Calculated properties

Q: What does r2SCAN ΔSCF on HSE06 geometries give for an O atom (bonded to 2 Al at 1.78 to 1.79 Å and 1 Hf at 2.04 Å; 3.3 Å from the defect's centre; 1.0 Å into the amorphous Al2O3 from the interface) at interstitial H (charge +1; 0.6 Å into the amorphous HfO2 from the interface) in a stack of a-HfO₂/a-Al₂O₃ stack (remark: atoms' shifts narrowly missed their lab check; one small model of the interface; includes a wider rearrangement of the stack)?
A: The ΔBE(O 1s) vs. the interior mean of defect-free amorphous Al₂O₃ is 0.79 eV.

Q: What does PBEsol ΔSCF on r2SCAN+rVV10 geometries give for an O atom (in C2H6GaO3; bonded to C and O) of the adsorbed product of the step O-GaMe2* + O3 → O-GaMe(OOOMe)* (earlier: GaMe3 binds at O-H and loses Me as CH4) on α-cristobalite SiO₂(101) surface with 4.9 single silanol groups per nm² (coverage 0.61 per nm²) (remark: not checked against measurements; the product may have lower forms)?
A: The chemical shift ΔEb of the oxygen 1s binding energy relative to oxygen bonded to oxygen in O₃ vapour is -2.75 eV.

Q: What does PBEsol ΔSCF on HSE06 geometries give for an O atom (bonded to 1 H at 0.97 Å and 2 Si at 1.71 to 1.76 Å; bonded to the added H; 2.4 Å into the amorphous SiO2 from the interface) at interstitial H (charge +1; 3.3 Å into the amorphous SiO2 from the interface) in a stack of interface model of monoclinic HfO₂(001) on a-SiO₂ (remark: atoms' shifts narrowly missed their lab check; one small model of the interface; includes this model's interface dipole)?
A: The EB(O 1s) − mean EB(O 1s, interior of defect-free monoclinic HfO₂) is 5.31 eV, the initial-state contribution to the O 1s core-level shift relative to the average line inside defect-free monoclinic HfO₂ is 3.41 eV and the final-state component of the O 1s CLS vs. the mean line in the interior of pristine m-HfO₂ is 1.90 eV.

Q: What does r2SCAN ΔSCF on HSE06 geometries give for an O atom (bonded to 1 H at 1.02 Å and 2 Si at 1.76 to 1.81 Å; bonded to the added H; 2.7 Å into the amorphous SiO2 from the interface at the Si face (0001) of 4H-SiC) at an O vacancy with added 2 H (charge +2; 1.2 Å into the amorphous SiO2 from the interface at the Si face (0001) of 4H-SiC) in a stack of SiO₂/4H-SiC stack with (0001) and (000-1) interfaces (remark: atoms' shifts narrowly missed their lab check; one small model of the interface; the passivant doesn't stay bonded at the defect)?
A: The ΔBE(O 1s) vs. the interior mean of defect-free amorphous SiO₂ is 2.61 eV.

Task: estimate the HSE06 ΔSCF on r2SCAN geometries result for an O atom (neighbours Zn at 1.95 Å (which has 4 O), Zn at 1.98 Å (3 O), Ga at 2.00 Å (4 O), Zn at 2.10 Å (4 O); 2.28 Å from the defect) at an O vacancy (charge 0; the missing O was bonded to 2 Ga and 2 Zn; nearest metals Ga at 1.5 Å, Zn at 1.5 Å, Ga at 1.9 Å, Zn at 2.9 Å and Ga at 3.5 Å) in a-Ga-Zn-O (cation ratio Ga:Zn = 1:2) (remark: not checked against measurements; a learned potential made the glass).
Answer: O 1s core-level binding energy shift relative to the O average in the defect-free film -0.52 eV

Q: What does PBEsol ΔSCF on HSE06 geometries give for an O atom (bonded to 3 Al at 1.72 to 1.93 Å; 2.9 Å from the defect's centre; 2.9 Å into the amorphous Al2O3 from the interface) at an O vacancy with 2 N in place of 2 O beside it (charge +3; spin moment 1 μB; 0.5 Å into the amorphous Al2O3 from the interface) in a stack of a-Al₂O₃/a-InGaZnO₄ stack (remark: atoms' shifts narrowly missed their lab check; one small model of the interface; the mean of any spin-split line; includes a wider rearrangement of the stack; an unsure alignment; atoms move off their sites)?
A: The O 1s BE shift vs. the same atom without the defect is 0.36 eV.

Task: estimate the PBEsol ΔSCF on HSE06 geometries result for an O atom (bonded to 3 Hf at 1.98 to 2.16 Å; 1.6 Å from the defect's centre; 0.9 Å into the amorphous HfO2 from the SiO2/HfO2 interface nearest the channel's upper face) at an O vacancy (charge 0; 1.6 Å into the amorphous HfO2 from the SiO2/HfO2 interface nearest the channel's upper face) in a stack of HfO₂/SiO₂ bilayer on (001) silicon (remark: atoms' shifts narrowly missed their lab check; one small model of the interface; atoms move off their sites; the defect has rebonded away from its first site; a final state kept from drawing electrons into an empty level; includes this model's interface dipole).
Answer: O 1s core-electron binding energy (CEBE) minus its mean inside the amorphous SiO₂ on the channel's top face without the defect -1.37 eV, initial-state contribution to the O 1s core-level shift, referenced to the mean line in the defect-free amorphous SiO₂ on the channel's upper face -0.14 eV and final-state part of the O 1s CLS referenced to the defect-free amorphous SiO₂ mean line on the channel's upper face -1.23 eV

Q: What does HSE06 ΔSCF on r2SCAN+rVV10 geometries give for an O atom (in C5HF6O2; bonded to C, and to Hf of the surface) of reacted hexafluoroacetylacetone (enol) (split into C5HF6O2 (on Hf) and H (on O)) on aminated m-HfO₂(001) with 3.8 bridging NH₂/nm² and 3.8 bridging OH/nm² (coverage 0.95 per nm²) (remark: not checked against measurements; the surface is metastable, as it has a lower form; other products may be lower)?
A: The O 1s XPS binding-energy shift relative to O bonded to C in gaseous 1,1,1,5,5,5-hexafluoro-2,4-pentanedione is -2.59 eV.

Task: estimate the r2SCAN ΔSCF result for a hydroxyl's O at interstitial H (charge +1) in a-In-Zn-O (cation ratio In:Zn = 1:1) (remark: a learned potential made the glass; without the cell's charged background, about 0.2 eV higher per unit of positive charge; some sites aren't minima in HSE06; some sites include a lasting rearrangement of the glass).
Answer: O 1s core-level shift (CLS) averaged over the 4 sites with 3 Zn as bonded neighbours and referenced to the mean O binding energy in the defect-free film 1.38 eV

Q: What does r2SCAN ΔSCF on r2SCAN+rVV10 geometries give for an O atom (in C2H5O; bonded to C, and to Zr of the surface; accepting an H bond from O) of reacted EtOH (split into C2H5O (on Zr) and H (on O)) on bare (001) surface of monoclinic ZrO₂ (coverage 0.93 per nm²) (remark: not checked against measurements; the surface is metastable, as it has a lower form; other products may be lower)?
A: The ΔEB(O 1s) relative to O bonded to H and C in gas-phase EtOH is -2.19 eV, the initial-state part of the O 1s shift (relative to O bonded to H and C in gaseous EtOH) is 0.61 eV and the final-state (screening) part of the O 1s shift (relative to O bonded to H and C in gaseous EtOH) is -2.80 eV.

Task: estimate the r2SCAN ΔSCF result for an O atom (of a hydroxyl; neighbours Ga at 1.95 Å (which has 4 O), Ga at 2.24 Å (5 O), In at 2.24 Å (6 O); H at 0.995 Å; 0.99 Å from the defect) at interstitial H (charge +1; as a hydroxyl; nearest metals Ga at 2.4 Å, Ga at 2.5 Å, Ga at 2.6 Å, In at 2.8 Å and Ga at 2.8 Å) in a-In-Ga-O (cation ratio In:Ga = 1:5) (remark: a learned potential made the glass; without the cell's charged background, about 0.2 eV higher per unit of positive charge).
Answer: O 1s core-level binding energy shift relative to the O average in the defect-free film 1.30 eV

Task: estimate the PBEsol ΔSCF on HSE06 geometries result for an O atom (bonded to 2 Hf at 1.94 to 1.97 Å with an angle of 136°; 2.4 Å from the defect's centre; 7.0 Å into the amorphous HfO2 from the interface) at an O vacancy (charge 0; 5.3 Å into the amorphous HfO2 from the interface) in a stack of HfO₂/Si(001) interface (remark: atoms' shifts narrowly missed their lab check; one small model of the interface).
Answer: O 1s BE shift vs. the same atom without the defect -0.17 eV, O 1s binding-energy shift excluding final-state screening, vs. the same atom with no defect -0.01 eV and ΔEB^final(O 1s), screening term only, vs. the same atom without the defect -0.16 eV

Q: What does r2SCAN ΔSCF on HSE06 geometries give for an O atom (bonded to 2 Si at 1.60 to 1.62 Å with an angle of 131°; 5.0 Å from the defect's centre; 2.5 Å into the amorphous SiO2 from the SiO2/Hf0.5Zr0.5O2 interface nearest the channel's lower face) at an O vacancy (charge +2; 0.9 Å into the amorphous Hf0.5Zr0.5O2 from the SiO2/Hf0.5Zr0.5O2 interface nearest the channel's lower face) in a stack of Hf₀.₅Zr₀.₅O₂/SiO₂ bilayer on (001) silicon (remark: atoms' shifts narrowly missed their lab check; one small model of the interface; includes a wider rearrangement of the stack; atoms move off their sites)?
A: The O 1s BE shift vs. the same atom without the defect is -0.20 eV.

Task: estimate the r2SCAN ΔSCF result for an O atom (neighbours Ga at 1.96 Å (which has 5 O), In at 2.11 Å (6 O), In at 2.19 Å (6 O), In at 2.27 Å (5 O); 2.09 Å from the defect) at an O vacancy (charge 0; the missing O was bonded to 2 In and 2 Ga; nearest metals Ga at 1.3 Å, In at 1.9 Å, In at 2.2 Å, Ga at 2.6 Å and Ga at 3.6 Å) in a-In-Ga-O (cation ratio In:Ga = 1:1) (remark: not checked against measurements; a learned potential made the glass).
Answer: O 1s core-level binding energy shift relative to the O average in the defect-free film -0.24 eV

Q: What does r2SCAN ΔSCF give for an O atom (neighbours Ga at 1.90 Å (which has 4 O), Zn at 1.97 Å (4 O), Zn at 2.02 Å (4 O), Zn at 2.09 Å (4 O); 1.88 Å from the defect) at an O vacancy (charge +2; the missing O was bonded to 1 Ga and 2 Zn; nearest metals Zn at 1.8 Å, Ga at 2.4 Å, Zn at 2.5 Å, Zn at 2.7 Å and Ga at 2.8 Å) in amorphous 1:3:6 indium-gallium-zinc oxide (remark: not checked against measurements; a learned potential made the glass; includes a lasting rearrangement of the glass; without the cell's charged background, about 0.2 eV higher per unit of positive charge)?
A: The O 1s core-level binding energy shift relative to the O average in the defect-free film is 1.04 eV.

Task: estimate the r2SCAN ΔSCF result for an O atom (neighbours Ga at 1.81 Å (which has 4 O), Ga at 1.99 Å (4 O), In at 2.13 Å (4 O); 2.36 Å from the defect) at an O vacancy with one H 2.2 Å away (charge -1; as H on metal; the missing O was bonded to 2 Ga and 1 Zn; the metals nearest to the vacant site are Ga at 1.6 Å, Zn at 1.7 Å, Ga at 2.7 Å, Zn at 3.1 Å and Zn at 3.2 Å) in amorphous In-Ga-Zn oxide (In:Ga:Zn = 1:1:2) (remark: not checked against measurements; a learned potential made the glass; metals trap two of the electrons, and in HSE06 such forms are almost never as stable as charge +1; includes a lasting rearrangement of the glass; without the cell's charged background, about 0.2 eV higher per unit of positive charge).
Answer: O 1s core-level binding energy shift relative to the O average in the defect-free film -0.04 eV

Task: estimate the PBEsol ΔSCF on HSE06 geometries result for an O atom (bonded to 2 Si at 1.64 to 1.65 Å with an angle of 163°; 3.8 Å from the defect's centre; 2.4 Å into the amorphous SiO2 from the other interface) at interstitial H (charge +1; 5.4 Å into the amorphous SiO2 from the interface) in a stack of (001)Si/SiO₂ structure (model no. 2) (remark: atoms' shifts narrowly missed their lab check; one small model of the interface).
Answer: ΔBE(O 1s) vs. the interior mean of defect-free amorphous SiO₂ 0.70 eV, oxygen 1s chemical shift excluding final-state screening, referred to the average photoemission line inside the amorphous SiO₂ film without the defect 1.05 eV and ΔBE(O 1s), final-state component, w.r.t. avg. BE inside defect-free a-SiO₂ -0.35 eV

Q: What does r2SCAN ΔSCF on r2SCAN+rVV10 geometries give for an O atom (bonded to H and C, and to Al of the surface; donating an H bond to F) of intact adsorbed MeOH on F-covered AlN(0001) (3 F per 4 topmost Al) (coverage 1.00 per nm²) (remark: not checked against measurements; the slab has an unscreened polarization field; a bond of the surface opens)?
A: The O 1s BE shift from O bonded to H and C in methanol vapor is 1.02 eV, the initial-state part of the O 1s shift (relative to O bonded to H and C in gaseous MeOH) is 2.90 eV and the final-state (screening) part of the O 1s shift (relative to O bonded to H and C in gaseous MeOH) is -1.88 eV.

Q: What does r2SCAN ΔSCF on HSE06 geometries give for an O atom (bonded to 1 Zn at 2.08 Å, 1 Hf at 2.15 Å and 1 In at 2.20 Å; 4.5 Å from the defect's centre; 1.9 Å into the amorphous InGa3Zn2O8 from the interface) at an O vacancy (charge +2; 2.0 Å into the amorphous HfO2 from the interface) in a stack of a-HfO₂/a-InGa₃Zn₂O₈ stack (remark: atoms' shifts narrowly missed their lab check; one small model of the interface)?
A: The O 1s BE shift vs. the same atom without the defect is 0.58 eV.

Q: What does PBEsol ΔSCF on HSE06 geometries give for an O atom (bonded to 3 Al at 1.80 to 1.88 Å; 2.5 Å from the defect's centre; 1.9 Å into the amorphous Al2O3 from the interface) at an O vacancy (charge 0; 1.0 Å into the amorphous Al2O3 from the interface) in a stack of a-Al₂O₃ on (2̄01)-oriented β-Ga₂O₃ (remark: atoms' shifts narrowly missed their lab check; one small model of the interface; the glass has partly ordered; includes this model's interface dipole)?
A: The EB shift of O 1s referenced to the mean line in β-Ga₂O₃ without the defect is 0.11 eV, the initial-state part of the O 1s shift (relative to the mean line inside the β-Ga2O3 without the defect) is -0.52 eV and the final-state (screening) part of the O 1s shift (relative to the mean line inside the β-Ga2O3 without the defect) is 0.63 eV.

Task: estimate the PBEsol ΔSCF on r2SCAN geometries result for Ca on Ga's site next to interstitial Li in β-Ga2O3 (space group C2/m) (charge 0, on the Ga site with 6 O at 1.94 to 2.07 Å, atom: O with 1 Li at 1.79 Å, 2 Ga at 1.83 to 1.95 Å and 1 Ca at 2.23 Å, 1.8 Å from the defect) (remark: such values missed their lab check).
Answer: O 1s binding energy shift with respect to the corresponding site in the pristine bulk -0.27 eV and O 1s XPS chemical shift vs. the mean of all oxygen sites in the defect-free crystal -0.49 eV

Task: estimate the PBEsol ΔSCF on r2SCAN+rVV10 geometries result for an O atom (bonded to C and Ti; one of 4 alike) of intact adsorbed Ti(OMe)4 on OH/H-terminated Si(100)-(2×1) (one of each per dimer, all OH on the same side of the dimer row) (coverage 0.85 per nm²) (remark: not checked against measurements; the surface is metastable, as it has a lower form; at best metastable, as a reacted form is lower).
Answer: core-level O 1s binding-energy shift (relative to O bonded to C and Ti in gaseous Ti(OMe)4) -1.25 eV

Q: What does PBEsol ΔSCF on r2SCAN+rVV10 geometries give for an O atom (bonded to C, and to Ru of the surface; one of 3 alike) of intact adsorbed Cr(CO)6 on clean Ru(0001) surface (coverage 0.99 per nm²) (remark: not checked against measurements; at best metastable, as a reacted form is lower)?
A: The ΔBE(O 1s) vs. O bonded to C in Cr(CO)₆(g) (adsorbate-free surface work function Φ added) is -3.75 eV.

Q: What does PBEsol ΔSCF on r2SCAN geometries give for the aluminum-vacancy pair (AlY–VO) in cubic Y₂O₃ (charge +2, on the Y site with 6 O at 2.25 to 2.33 Å, atom: O with 1 Al at 1.85 Å and 3 Y at 2.30 to 2.62 Å, 1.9 Å from the defect) (remark: such values missed their lab check)?
A: The O 1s BE shift vs. pristine crystal is 1.03 eV.